Computed values

Within PBEsol, Ir4Zn3Sn (I4/mmm) is found to have a density of electronic states g(E) within roughly 0.2 eV on either side of the Fermi level of 0.262 states/eV per atom.
Within MS-B86bl, AuMo4GeC2 (P-6m2) is found to have a density of electronic states g(E) within roughly 0.2 eV on either side of the Fermi level of 0.556 states/eV per atom.
Within PBEsol, NbS (I4_1md) is found to have a density of electronic states g(E) within roughly 0.2 eV on either side of the Fermi level of 0.555 states/eV per atom, a Fermi-surface average of vF of 4.698 10⁵ m/s, a G_Hill of 105.6 GPa, an E_Hill of 269.7 GPa, a C11 of 342.9 GPa and a C12 of 152.0 GPa.
Within HSE06, La2CuN3 (Immm) (+2.4% biaxial strain in the (100) plane, other dimensions held) is found to have a density of electronic states g(E) within roughly 0.2 eV on either side of the Fermi level of 0.306 states/eV per atom, a maximum local spin moment of 0.110 μB and a direction-averaged in-plane stress σip (positive for tension) of 8.053 GPa.
Within LDA, Mn2GeAl (P4/mmm) is found to have a density of electronic states g(E) within roughly 0.2 eV on either side of the Fermi level of 1.035 states/eV per atom, a Fermi-surface average of vF of 2.303 10⁵ m/s, a spin polarisation of the electronic states near the Fermi level of -79.26 % and a maximum local spin moment of 1.434 μB.
Co2CrGe (P4/mmm) (at 2 GPa) was studied in PBEsol, where its density of electronic states g(E) within roughly 0.2 eV on either side of the Fermi level equals 0.494 states/eV per atom, its Fermi-surface average of vF equals 2.451 10⁵ m/s, its spin polarisation of the electronic states near the Fermi level equals 89.00 % and its maximum local spin moment equals 2.060 μB.
AlPdAg5 (P1) was studied in optPBE-vdW, where its density of electronic states g(E) within roughly 0.2 eV on either side of the Fermi level equals 0.313 states/eV per atom.
Within r2SCAN, Ba2Pt2Pd2As3 (I-4m2) (on the lattice of Ba2Pt2Pd2P3) (remark: doubtful) is found to have a density of electronic states g(E) within roughly 0.2 eV on either side of the Fermi level of 0.349 states/eV per atom.
Within r2SCAN, RuCaSr2O6 (I4/m) (-1.6% biaxial strain in the (001) plane) is found to have a density of electronic states g(E) within roughly 0.2 eV on either side of the Fermi level of 0.259 states/eV per atom, a spin polarisation of the electronic states near the Fermi level of 99.98 %, a maximum local spin moment of 1.187 μB, a ΔE vs. the undeformed cell of 4.468 meV atom⁻¹ and a direction-averaged in-plane stress σip (positive for tension) of -3.563 GPa.
Within LAK, FeAlSn (I4mm) (+2.25% biaxial strain in the (001) plane) is found to have a density of electronic states g(E) within roughly 0.2 eV on either side of the Fermi level of 0.529 states/eV per atom, a Fermi-surface average of vF of 6.151 10⁵ m/s, a spin polarisation of the electronic states near the Fermi level of -23.81 % and a maximum local spin moment of 2.728 μB.
GaCu3 (Fm-3m) (on the lattice of Co3Ga) was studied in WC, where its density of electronic states g(E) within roughly 0.2 eV on either side of the Fermi level equals 0.251 states/eV per atom and its Fermi-surface average of vF equals 12.19 10⁵ m/s.
PtMn3 (Pm-3n) (spins up-up-down) was studied in PBEsol (remark: doubtful: the average over energy may be far from the value at the Fermi level itself, and can even change the other way), where its density of electronic states g(E) within roughly 0.2 eV on either side of the Fermi level equals 1.323 states/eV per atom.
GaZr5HfSb2 (Amm2) was studied in r2SCAN, where its density of electronic states g(E) within roughly 0.2 eV on either side of the Fermi level equals 0.333 states/eV per atom.
Within AM05, AgCo2Hf2 (P4/mbm) is found to have a density of electronic states g(E) within roughly 0.2 eV on either side of the Fermi level of 0.852 states/eV per atom.
Within rMS-RPBEl, Ni3Co3FeMn (Amm2) is found to have a density of electronic states g(E) within roughly 0.2 eV on either side of the Fermi level of 0.782 states/eV per atom, a spin polarisation of the electronic states near the Fermi level of -37.26 % and a maximum local spin moment of 3.198 μB.
Within r2SCAN, BaCu2P2 (I4/mmm) (+3.6% biaxial strain in the (100) plane, other dimensions held) is found to have a density of electronic states g(E) within roughly 0.2 eV on either side of the Fermi level of 0.529 states/eV per atom, a ΔE vs. the undeformed cell of 23.70 meV atom⁻¹ and a direction-averaged in-plane stress σip (positive for tension) of 5.269 GPa.